DFT results

Calculations on an O atom (bonded to 2 Ga and 1 Zn at 1.83 to 1.93 Å) in InGaZnO$_4$ (amorphous, low density, 5.24 g/cm³) (quenched sample no. 8, free of defects) with LAK on r²SCAN geometries (remark: such values missed their lab check; a learned potential made the glass) yield a quadrupole coupling C_Q of ¹⁷O of 4.09 MHz.
With r2SCAN, we obtain for an O atom (bonded to 1 In and 2 Ga; 2.76 Å from the defect) at interstitial H (charge -1; as a hydroxyl; nearest metals Ga at 2.2 Å, Zn at 2.2 Å, Ga at 2.5 Å, Zn at 2.6 Å and In at 3.1 Å) in amorphous oxide with a metal composition of In:Ga:Zn = 4:2:3 (remark: such values missed their lab check; a learned potential made the glass; metals trap two of the electrons, and in HSE06 such forms are almost never as stable as charge +1; includes a lasting rearrangement of the glass) a quadrupole coupling C_Q of ¹⁷O of 6.03 MHz and a field-gradient asymmetry η of 0.10.
With HSE06 on r²SCAN geometries, we obtain for an O atom (bonded to 1 In and 3 Zn; to 1 In and 2 Zn without the defect; 3.75 Å from the defect) at interstitial H (charge +1; as a hydroxyl; nearest metals Zn at 2.4 Å, In at 2.5 Å, Ga at 2.6 Å, Ga at 2.9 Å and In at 2.9 Å) in amorphous oxide with a metal composition of In:Ga:Zn = 3:1:2 (remark: such values missed their lab check; a learned potential made the glass; includes a lasting rearrangement of the glass) a quadrupole coupling C_Q of ¹⁷O of 3.86 MHz.
With HSE06 on r²SCAN geometries, we obtain for an O atom (bonded to 2 Ga and 2 Zn; 3.94 Å from the defect) at interstitial H (charge -1; as H on metal; nearest metals Ga at 1.6 Å, Ga at 2.1 Å, Ga at 2.9 Å, Zn at 3.1 Å and Zn at 3.2 Å) in amorphous gallium zinc oxide with an atomic Ga:Zn ratio of 2:1 (remark: such values missed their lab check; a learned potential made the glass; usually not the lowest form at this charge; includes a lasting rearrangement of the glass) a quadrupole coupling C_Q of ¹⁷O of -4.06 MHz.
Calculations on an O atom (bonded to 1 Ga and 3 Zn at 1.87 to 2.06 Å) in amorphous oxide with a metal composition of In:Ga:Zn = 1:1:4 (quenched sample no. 4, free of defects) with r²SCAN with semicore states (remark: such values missed their lab check; a learned potential made the glass) yield a quadrupole coupling C_Q of ¹⁷O of -3.35 MHz.
With HSE06 on r²SCAN geometries, we obtain for an O atom (bonded to 2 In, 1 Ga and 1 Zn; 2.48 Å from the defect) at interstitial H (charge -1; as H on metal; nearest metals In at 1.8 Å, Zn at 1.9 Å, In at 2.7 Å, Zn at 2.8 Å and Zn at 3.6 Å) in amorphous oxide with a metal composition of In:Ga:Zn = 5:1:3 (remark: such values missed their lab check; a learned potential made the glass; usually not the lowest form at this charge) a quadrupole coupling C_Q of ¹⁷O of -3.02 MHz.
Calculations on an O atom (bonded to 2 In and 2 Zn; 2.96 Å from the defect) at interstitial H (charge -1; as H on metal; nearest metals Zn at 1.7 Å, In at 2.1 Å, Zn at 2.3 Å, Ga at 2.6 Å and In at 3.2 Å) in amorphous oxide with a metal composition of In:Ga:Zn = 1:1:2 with r2SCAN (remark: such values missed their lab check; a learned potential made the glass; usually not the lowest form at this charge; the sign means little, as η is near 1) yield a quadrupole coupling C_Q of ¹⁷O of 1.84 MHz and a field-gradient asymmetry η of 0.94.
Calculations on an O atom (bonded to 2 In and 2 Zn; 2.65 Å from the defect) at an O vacancy holding one H (charge -1; as H on metal; the missing O was bonded to 2 In and 1 Zn; nearest metals In at 1.6 Å, In at 1.8 Å, Zn at 2.3 Å, In at 3.2 Å and In at 3.3 Å) in amorphous In-Zn oxide (In:Zn = 1:1) with LAK on r²SCAN geometries (remark: such values missed their lab check; a learned potential made the glass; the structure isn't a minimum in HSE06; it may ionize in a larger cell; metals trap two of the electrons, and in HSE06 such forms are almost never as stable as charge +1) yield a quadrupole coupling C_Q of ¹⁷O of -1.05 MHz.